Calculated properties

formula, symmetry, functional, result
Gd3BiO3, "C2/m, no. 12", r2SCAN shifted to the HSE06 gap, direct absorption onset at α = 10 μm⁻¹ 2.08 eV
RhGeS3, C2/m, r2SCAN+rVV10 shifted to the HSE06 gap, direct absorption onset at α = 10 μm⁻¹ 1.68 eV; absorption coefficient at 589 nm from direct transitions 19 per μm
Na3CaEu2BiSb2, "Amm2, no. 38", r2SCAN+rVV10 shifted to the HSE06 gap, direct absorption onset at α = 10 μm⁻¹ 1.98 eV
CuV2O6, C2/c, r2SCAN shifted to the HSE06 gap, direct absorption onset at α = 10 μm⁻¹ 4.46 eV
titanium(III) oxyfluoride, "Pmmn, no. 59", r2SCAN+U+rVV10 shifted to the HSE06 gap, direct absorption onset at α = 10 μm⁻¹ 5.62 eV
RbAtBr2, "R-3m, no. 166", r2SCAN+rVV10 shifted to the HSE06 gap, direct absorption onset at α = 10 μm⁻¹ 4.39 eV
Cs2WBr4F2, "C2/m, no. 12", r2SCAN+U+rVV10 shifted to the HSE06 gap, direct absorption onset at α = 10 μm⁻¹ 4.18 eV
Cs3Pu2Cl8, "P-1, no. 2", r2SCAN+rVV10 shifted to the HSE06 gap, direct absorption onset at α = 10 μm⁻¹ 0.66 eV; ideal solar conversion efficiency of a 0.5 micron thick PV cell without phonon-assisted absorption 8.5 %
C28H46Li2N4, "P-1, no. 2", r2SCAN+rVV10 shifted to the HSE06 gap, direct absorption onset at α = 10 μm⁻¹ 2.29 eV; absorption coefficient at 589 nm from direct transitions 0.064 per μm
LiCa2HgF8, "P-1, no. 2", r2SCAN shifted to the HSE06 gap, direct absorption onset at α = 10 μm⁻¹ 2.35 eV
HgAu2Te2, "C2/m, no. 12", r2SCAN+rVV10 shifted to the HSE06 gap, direct absorption onset at α = 10 μm⁻¹ 1.39 eV
C15H11AgCl3N5O3, "P-1, no. 2", r2SCAN+rVV10 shifted to the HSE06 gap, direct absorption onset at α = 10 μm⁻¹ 4.17 eV
Na3Cu3P2, R-3m, r2SCAN shifted to the HSE06 gap, direct absorption onset at α = 10 μm⁻¹ 1.89 eV; absorption coefficient at 589 nm from direct transitions 40 per μm
Cs2Tl2Se3, "C2/m, no. 12", r2SCAN+rVV10 shifted to the HSE06 gap, direct absorption onset at α = 10 μm⁻¹ 1.16 eV; ideal solar conversion efficiency of a 0.5 micron thick PV cell without phonon-assisted absorption 16.2 %
NaHfCl14, "P1, no. 1", r2SCAN+rVV10 shifted to the HSE06 gap, direct absorption onset at α = 10 μm⁻¹ 1.51 eV; absorption coefficient at 589 nm from direct transitions 14 per μm
Li4CrSiO6, C2, r2SCAN+U shifted to the HSE06 gap, direct absorption onset at α = 10 μm⁻¹ 3.71 eV
C7H14AgF3O3S4Si, "P21, no. 4", r2SCAN+rVV10 shifted to the HSE06 gap, direct absorption onset at α = 10 μm⁻¹ 5.82 eV
C3H2KN5O5, "P21/c, no. 14", r2SCAN+rVV10 shifted to the HSE06 gap, direct absorption onset at α = 10 μm⁻¹ 3.94 eV
MnFe(PO4)2, "Pmn21, no. 31", r2SCAN+U shifted to the HSE06 gap, direct absorption onset at α = 10 μm⁻¹ 3.24 eV
Rb2SnBr2Cl2, "I4/mmm, no. 139", r2SCAN+rVV10 shifted to the HSE06 gap, direct absorption onset at α = 10 μm⁻¹ 2.49 eV
IrH2F6, "P21/c, no. 14", r2SCAN+rVV10 shifted to the HSE06 gap, direct absorption onset at α = 10 μm⁻¹ 5.13 eV
K2(O2)Cl, "I4/mmm, no. 139", r2SCAN shifted to the HSE06 gap, direct absorption onset at α = 10 μm⁻¹ 7.26 eV
Cs2PuS3, P21/m, r2SCAN+rVV10 shifted to the HSE06 gap, direct absorption onset at α = 10 μm⁻¹ 2.14 eV
tantalum oxytrifluoride, "Cmcm, no. 63", r2SCAN+rVV10 shifted to the HSE06 gap, direct absorption onset at α = 10 μm⁻¹ 5.55 eV
RbNa8Ga3P6, "Pnma, no. 62", r2SCAN shifted to the HSE06 gap, direct absorption onset at α = 10 μm⁻¹ 2.61 eV
nickel cobalt cyclotetraphosphate, "C2/c, no. 15", r2SCAN+U shifted to the HSE06 gap, direct absorption onset at α = 10 μm⁻¹ 6.96 eV
Rb2PdBi2, "Cmcm, no. 63", r2SCAN+rVV10 shifted to the HSE06 gap, direct absorption onset at α = 10 μm⁻¹ 1.29 eV
K4NiPd3O8, "C2/m, no. 12", r2SCAN+U shifted to the HSE06 gap, direct absorption onset at α = 10 μm⁻¹ 2.94 eV
stannous oxalate, "C2/c, no. 15", r2SCAN+rVV10 shifted to the HSE06 gap, direct absorption onset at α = 10 μm⁻¹ 5.56 eV
RbBiVI6, "P312, no. 149", r2SCAN+U+rVV10 shifted to the HSE06 gap, direct absorption onset at α = 10 μm⁻¹ 3.86 eV
CaMn3O(PO4)3, "P21/m, no. 11", r2SCAN+U shifted to the HSE06 gap, direct absorption onset at α = 10 μm⁻¹ 3.87 eV
NiMoO(PO4)2, Pnma, r2SCAN+U shifted to the HSE06 gap, direct absorption onset at α = 10 μm⁻¹ 2.80 eV